elementary step CCH2CHC* + O* → CCHCHC* + OH* on Ru(0001)
functional: RPBE//rev-vdW-DF2
reaction barrier referenced to the separately adsorbed reactants: 1.65 eV

elementary step CH3CHCO* + O* → CH2CHCO* + OH* on Co(0001)
functional: optB88-vdW//rev-vdW-DF2
remark: the same calculation in rev-vdW-DF2 missed its lab check
reaction barrier referenced to the separately adsorbed reactants: 1.42 eV

elementary step H2O* + Cl* → HCl* + OH* on Cu(111)
functional: optB88-vdW//rev-vdW-DF2
remark: the same calculation in rev-vdW-DF2 missed its lab check
reaction barrier referenced to the separately adsorbed reactants: 1.10 eV

reaction Ir(acac)3* + O* → Ir(CH3C(O)CC(CH3)O)(acac)2* + OH* on Ir(111) precovered with 5.0 O per nm², 1.61 nm² cell, acac: acetylacetonate
functional: r2SCAN+rVV10//rev-vdW-DF2
remark: the same calculation in rev-vdW-DF2 missed its lab check on clean surfaces' barriers; the barrier may be too high, as the path starts above the reactants' lowest state
reaction barrier referenced to the separately adsorbed reactants: 1.30 eV

surface reaction SiN(CH3)2* + H* → HN(CH3)2* + Si* on the Si-terminated Mo3Si(110) surface
functional: rev-vdW-DF2
remark: this method missed its lab check
reaction barrier referenced to the separately adsorbed reactants: 1.19 eV

reaction Mo(N(CH3)2)4* + H* → Mo(N(CH3)2)3* + HN(CH3)2* on Mo/N-terminated β-Mo2N(001)
functional: optB88-vdW//rev-vdW-DF2
remark: the same calculation in rev-vdW-DF2 missed its lab check; a lower path, on which other bonds change too, may exist
reaction barrier referenced to the separately adsorbed reactants: 1.24 eV

surface reaction Si2H6(ads) + F(ads) → SiH3SiH2(ads) + HF(ads) on Si-terminated IrSi(011) (lattice parameters b < a < c)
functional: optB88-vdW//rev-vdW-DF2
remark: the same calculation in rev-vdW-DF2 missed its lab check; the path may rise further; only an estimate, as no saddle converged
reaction barrier referenced to the separately adsorbed reactants: 0.31 eV

reaction Al(CH3CH(CH2)CH3)3Br* + TiBr3* → Al(CH3CH(CH2)CH3)2Br* + Ti(CH3CH(CH2)CH3)Br3* on Al-terminated γ-TiAl(110)
functional: optB88-vdW//rev-vdW-DF2
remark: the same calculation in rev-vdW-DF2 missed its lab check
reaction barrier referenced to the separately adsorbed reactants: 0.71 eV